Q: What does GGA-PBEsol give for ordered Cd0.5Zn0.5F2 (Cmmm) (-3% axial strain along [100] at fixed cross-section)?
A: The lowest Γ-point phonon frequency excluding acoustic modes (imaginary reported as negative) is -59.85 cm⁻¹, the mean electronic dielectric constant ε∞ is 2.616 and the n_avg (long-wavelength limit, mean over directions) is 1.617.

Q: What does SevenNet-l3i5 (machine-learned potential) give for In2GaPAs2 (Cm) (+1% equibiaxial strain in (001))?
A: The lowest Γ-point phonon frequency excluding acoustic modes (imaginary reported as negative) is 67.49 cm⁻¹.

Q: What does GGA-PBEsol give for NaBeSb (P63/mmc) (-2.4% biaxial strain in (0001), no Poisson relaxation)?
A: The lowest Γ-point phonon frequency excluding acoustic modes (imaginary reported as negative) is 50.90 cm⁻¹.

Task: estimate the PET-OMAD-S (machine-learned potential) result for AgB3P3 (Pm).
Answer: lowest Γ-point phonon frequency excluding acoustic modes (imaginary reported as negative) -131.8 cm⁻¹

Task: estimate the PET-OMAD-S+D3(BJ) (machine-learned potential) result for ordered GaTe0.75Se0.25 (P3m1).
Answer: lowest Γ-point phonon frequency excluding acoustic modes (imaginary reported as negative) 23.58 cm⁻¹

Q: What does GGA-PBE give for N-melilite La2Si3N4O3?
A: The lowest Γ-point phonon frequency excluding acoustic modes (imaginary reported as negative) is 69.73 cm⁻¹.

Q: What does SevenNet-0 (machine-learned potential) give for Au3Mg2 (P-3m1)?
A: The lowest Γ-point phonon frequency excluding acoustic modes (imaginary reported as negative) is 43.63 cm⁻¹.

Q: What does GGA-PBE give for ordered AlSb0.5As0.5 (R3m) (-2.4% equibiaxial strain in (0001))?
A: The lowest Γ-point phonon frequency excluding acoustic modes (imaginary reported as negative) is 58.13 cm⁻¹.

Task: estimate the SevenNet-0 (machine-learned potential) result for Ba2CaTi3O9 (P4/mmm).
Answer: lowest Γ-point phonon frequency excluding acoustic modes (imaginary reported as negative) -188.5 cm⁻¹

Task: estimate the MACE-MPA-0 (machine-learned potential) result for Zn3SiSe (P3m1).
Answer: lowest Γ-point phonon frequency excluding acoustic modes (imaginary reported as negative) 19.16 cm⁻¹

Task: estimate the SevenNet-l3i5 (machine-learned potential) result for ordered In0.6Ga0.2Al0.2N (Cm).
Answer: lowest Γ-point phonon frequency excluding acoustic modes (imaginary reported as negative) 94.98 cm⁻¹

Task: estimate the rigid-ion Morse (force field) result for rutile stannic oxide (+3.6% equibiaxial strain in (001)).
Answer: lowest Γ-point phonon frequency excluding acoustic modes (imaginary reported as negative) 163.8 cm⁻¹